Calculated properties

Compound	Theory	E_binding [eV]
three-coordinate F with two Sc neighbors in the HfO2 layer of a HfO2 (2.3 nm)/SiO2 (1 nm) gate stack with an interface dipole of +0.2 V	HSE06	0.874